Simulation summary

Crystal  Symmetry  Functional  Largest longitudinal e [C/m²]  Largest longitudinal d [pC/N]  Largest shear d [pC/N]  Size of hydrostatic d [pC/N]  Largest longitudinal g [mV m/N]  Largest thickness coupling k2 [%]
KHC4O4Cl2  P1, #1  DFT (r2SCAN)  0.32  12.5  16.0  9.1  209  5.6